Computed values

At the HSE06 on r2SCAN geometries level, a Ga atom (bonded to 4 O at 1.84 to 1.85 Å) in amorphous oxide with a metal composition of In:Ga:Zn = 1:2:1 (no defects, quench #1) (remark: such values missed their lab check; a learned potential made the glass) shows a quadrupole interaction constant C_Q of the ⁷¹Ga nucleus of 11.2 MHz.
At the transition-state theory on optB88-vdW//r2SCAN+rVV10 level, tricarbonyl(1,3-cyclohexadiene)ruthenium adsorbed on a full inhibitor layer of pyridine (bound by pyridine → pyridine*; 2.5 per nm²), less one molecule per cell, on bare Ru(0001) surface (1.57 nm² periodic slab, gas held at 10 Pa) (remark: not checked against measurements; with estimated vibrations) shows a common logarithm of the fraction of sites occupied by the intact molecule at equilibrium at 250 °C, disregarding reactions of 0.0.
At the ωB97M-V/SMD//B3LYP-D4 level, water attack on cluster-modeled SiGeSn (SiH<sub>2</sub>(OH)-SnH<sub>3</sub>) with Si-Sn bond rupture in aqueous solution (direct reaction in pure water with 3 more waters included explicitly, no intermediate adduct) (remark: this method missed its lab check) shows an activation free energy at 25 °C (largest rise from the reactants or any earlier minimum) of 56.0 kJ mol⁻¹ and a base-10 logarithm of the per-bond Eyring rate (s⁻¹) in neat water at 25 °C of 3.0.
According to LC-ωPBE-D3(BJ)/SMD//B3LYP-D4 with no outer waters, the solution-phase equilibrium C<sub>2</sub>H<sub>2</sub>N<sub>3</sub>⁻ + [Pd(H<sub>2</sub>O)<sub>4</sub>]²⁺ ⇌ [Pd(C<sub>2</sub>H<sub>3</sub>N<sub>3</sub>)(OH)(H<sub>2</sub>O)<sub>2</sub>]⁺ + H<sub>2</sub>O (solvent: water) (ligand, in any protonation state: 1,2,4-triazole) (remark: the same calculation in ωB97M-V/SMD missed its lab check; the method's mean absolute error on like measurements is 8.8 log units) has a binding constant expressed as log10 K at 25 °C of 25.8.
At the r2SCAN level, a Ga atom (bonded to 5 O; 3.74 Å from the defect) at interstitial H (charge -1; as a hydroxyl; nearest metals Ga at 2.6 Å, Ga at 2.6 Å, Ga at 2.7 Å, Ga at 2.8 Å and Ga at 2.8 Å) in amorphous indium gallium oxide with an atomic In:Ga ratio of 1:5 (remark: not checked against measurements; a learned potential made the glass; metals trap two of the electrons, and in HSE06 such forms are almost never as stable as charge +1; includes a lasting rearrangement of the glass; without the cell's charged background, about 0.2 eV higher per unit of positive charge; with the core hole its sign may differ) shows a Ga 1s binding energy shift in the initial-state approximation, relative to the Ga mean in the pristine film of 0.22 eV and an initial-state gallium 1s core-electron binding energy minus that of the same atom without the defect of 0.13 eV.
According to transition-state theory on r2SCAN+rVV10, MoO2Cl2 adsorbed on a full inhibitor layer of butanethiol (bound by BuSH → C4H9S* + ½ H2; 6.1 per nm²) on bare Cu(111) surface (1.48 nm² periodic slab, gas held at 10 Pa) (remark: not checked against measurements; with estimated vibrations) has a common logarithm of the fraction of sites occupied by the intact molecule at equilibrium at 400 °C, disregarding reactions of -9.2.
According to B2GP-PLYP-D3(BJ)//ωB97X-D3(BJ), the gas-phase DEA reaction TaCl<sub>2</sub> + e⁻ → TaCl + Cl⁻ (remark: not checked against measurements; includes a large, rough spin-orbit shift; a ground state's spin is unsure; spin-contaminated) has a reaction threshold energy from thermochemistry at 0 K of 1.64 eV.
At the r2SCAN level, N trapped at a vacancy of Al in TiAl (P4/mmm) (N next to 1 Al and 4 Ti) (remark: not checked against measurements; run without spin, though r2SCAN would give the crystal moments) shows an interstitial N–vacancy binding energy without zero-point correction (positive = attractive) of 0.79 eV and an E<sub>b</sub> of interstitial N to the vacancy (with ZPE, E<sub>b</sub> > 0 for attraction) of 0.79 eV.
At the RPBE//r2SCAN+rVV10 level, the etch step *RhF3 + *F → RhF4(g) (the Rh is an adatom, and takes F from the terrace) on (111) surface of rhodium carrying 9.1 F per nm² on the terrace (0.99 nm² surface cell) (remark: not checked against measurements; its electronic state is in doubt; r2SCAN+rVV10's magnetism here may be an artefact) shows an activation energy barrier of 0.14 eV and a reverse barrier from the adsorbed products of 0.63 eV.
According to PBEsol on r2SCAN geometries, Ni at an interstitial site in ZrN (Fm-3m) (remark: not checked against measurements) has a Ni defect formation energy (reference: elemental bulk Ni) of 5.74 eV.
At the PBE0-D3(BJ)//ωB97X-D3(BJ) level, the gas-phase oxidative-addition pathway from Rh(CH<sub>2</sub>CHCH<sub>2</sub>)(CO)<sub>2</sub> + H<sub>2</sub> to RhH<sub>2</sub>(CH<sub>2</sub>CHCH<sub>2</sub>)(CO)<sub>2</sub> (remark: the same calculation in ωB97M-V missed its lab check on activation energies) shows an enthalpy of the singlet transition state for step 2 of 2 relative to the separated reactants at 298 K of 43.9 kJ mol⁻¹.
According to r2SCAN+rVV10, the reaction [C4H10O2Si]H* + MoO2Cl2 → [C4H10O2Si]MoO2Cl* + HCl at a full inhibitor layer of butyltrihydroxysilane (bound by Si(nBu)(OH)3 + H* → SiC4H11O2* + H2O; 2.8 per nm²), less one molecule per cell, on amorphous SiO2 with 4.1 OH per nm² (1.45 nm² cell) (remark: an unconfirmed saddle; one patch of a glass that a learned potential made; the slab has a lower form) has a net Bader charge of the reacting O atom at the TS of -1.40 e, a net Bader charge of the reacting H atom at the TS of 0.51 e, a net Bader charge of the reacting Mo atom at the TS of 2.62 e and a net Bader charge of the reacting Cl atom at the TS of -0.55 e.